Compound	Space group	Case	Functional	Index of refraction n(λ → ∞) at the independent-particle level	Independent-particle birefringence Δn in the long-wavelength limit
Ba3MoO6	Fm-3m	gap: HSE06, wavelength: 589, thickness: 500	r2SCAN with independent particles and HSE06's gap, at long wavelengths	2.11	0.000
Ca(N3)2	Fddd, orthorhombic	gap: own, wavelength: 589, thickness: 500	r2SCAN with independent particles and r2SCAN's gap, at long wavelengths	2.01	0.754